Calculated properties

| formula | symmetry | system | theory | computed minimum direct band gap [eV] |
|---|---|---|---|---|
| SnSi4C5 | I-4m2 | - | LAK | 2.014 |
| hexagonal HfSiC₂ | P6₃mc | - | HSE06@PBE | 1.908 |
| GeBiSbTe₄ | - | atomically thin sheet | LDA | 0.872 |
| orthorhombic Cs₂Pb₂Br₅I | Cmmm | - | HSE06@PBE | 2.039 |
| ScGa5Al2O12 | R3 | - | vdW-DF | 3.716 |
| InScY4N6 | P-6m2 | - | HSE06 | 1.802 |
| orthorhombic CsBaClI₂ | Pmmm | constrained to the CsPbClI₂ lattice | HSE06 | 4.076 |
| monoclinic BaPbZr₂O₆ | Cm | (100) plane strained biaxially by -2.25%, remaining dimensions unchanged | HSE06@PBE | 5.221 |